Task: estimate the HSE06 hybrid DFT result for the Ba4N2HBr(11-20) surface (space group #166) (4.0 Å thin film).
Answer: ionization potential 2.63 eV

Task: estimate the HSE06 hybrid DFT result for the (010) facet of RbVO3 (rubidium metavanadate) (space group #57) (5.7 Å thin film).
Answer: ionization potential 7.29 eV

Q: What does GGA-PBEsol give for the Tl2ZnF4(001) surface (space group #139) (20.7 Å thin film)?
A: The ionization potential is 5.97 eV.

Task: estimate the GGA-PBEsol result for the (110) surface of NaBH4 (space group P42/nmc) (9.0 Å film).
Answer: ionization potential 6.95 eV

Q: What does HSE12s give for the (100) surface of GaI2 (space group C2) (16.5 Å film)?
A: The ionization potential is 6.97 eV.

Task: estimate the r2SCAN meta-GGA result for the Ga3Al2P4Sb(100) surface (space group #44) (7.9 Å thin film).
Answer: ionization potential 4.95 eV

Q: What does SCAN+rVV10 give for the RbLaS2(11-20) surface (space group #166) (6.4 Å thin film)?
A: The ionization potential is 4.19 eV.

Q: What does r²SCAN+rVV10 give for substitutional Br on the Cl site (BrCl) in a sheet of CoO8Cl2 (site fraction 1/6)?
A: The ionization potential is 7.66 eV.

Q: What does r2SCAN meta-GGA give for the (001) surface of Al2GeO5 (space group Cmcm) (9.4 Å film)?
A: The ionization potential is 8.54 eV.

Q: What does r²SCAN+rVV10 give for the Zr2NiS4(010) surface (space group #8) (9.1 Å thin film)?
A: The ionization potential is 4.82 eV.

Q: What does GGA-PBEsol give for the Pb2HgO2Cl2(010) surface (space group #12) (9.7 Å thin film)?
A: The ionization potential is 5.69 eV.

Q: What does GGA-PBEsol give for the KInS(001) surface (space group #63) (12.0 Å thin film)?
A: The ionization potential is 3.74 eV.

Task: estimate the HSE12 result for a sheet of InRhF6 (space group C2/m) (3 layers).
Answer: ionization potential 9.48 eV

Q: What does HSE06 hybrid DFT give for the arsenopyrite-type rhodium diphosphide(100) surface (10.6 Å thin film)?
A: The ionization potential is 5.57 eV.

Q: What does GGA-PBEsol give for the ScBi3Se6(010) surface (space group #11) (8.0 Å thin film)?
A: The ionization potential is 5.34 eV.

Task: estimate the r2SCAN meta-GGA result for the NaCdPS4(100) surface (space group #82) (12.8 Å thin film).
Answer: ionization potential 6.30 eV

Q: What does r2SCAN meta-GGA give for the (001) facet of ZnAs2 (zinc diarsenide) (space group #96) (9.7 Å thin film)?
A: The ionization potential is 4.92 eV.

Q: What does r²SCAN+rVV10 give for the Na2TlPS4(100) surface (space group #121) (7.0 Å thin film)?
A: The ionization potential is 6.04 eV.

Task: estimate the GGA-PBEsol result for the MgAc2O4(100) surface (space group #139) (7.9 Å thin film).
Answer: ionization potential 4.10 eV

Q: What does HSE06 hybrid DFT give for the SrTlO2Br(010) surface (space group #11) (8.7 Å thin film)?
A: The ionization potential is 6.44 eV.

Task: estimate the revTPSS result for the GeSiO4(001) surface (space group #113) (16.8 Å thin film).
Answer: ionization potential 6.28 eV

Task: estimate the HISS result for a thin film exposing the (001) face of Pb2O3 (lead sesquioxide) (~9 Å thick, outermost Pb replaced by Sn).
Answer: ionization potential 6.34 eV

Task: estimate the r²SCAN+rVV10 result for substitutional I on the Br site (IBr) in a sheet of YFBr2 (site fraction 1/18).
Answer: ionization potential 7.40 eV

Task: estimate the GGA-PBEsol result for the In4GaAs5(100) surface (space group #82) (14.2 Å thin film).
Answer: ionization potential 4.69 eV